Calculated properties

Compound	Method	Remark	Reaction energy at infinite separation of the adsorbed species [eV]
surface reaction Al(CH3)_ad → Al_ad + CH3_ad on Rh(100)	RPBE//rev-vdW-DF2	this method puts whole depositions too far uphill	0.66
the reaction cyclo[CCCH2CH2CCH(O)CH2CH2]* → cyclo[CCCH2CH2CH(O)CCH2CH]* + H* on Ir(100)	RPBE//rev-vdW-DF2	not checked against measurements	-0.12
CH3CH(CH2)CH3(ads) → CH3C(CH2)CH3(ads) + H(ads) on Al/Cu-terminated η2-CuAl(001) in the b < c < a axis setting	optB88-vdW//rev-vdW-DF2	not checked against measurements	0.17